DFT results

formula; symmetry; case; method; E_form [eV]
orthorhombic Fe4Co3Ni; Pmmm; neutral Co-site vacancy (14-fold site), pure-element reservoirs, 32-atom supercell; PBEsol; 1.6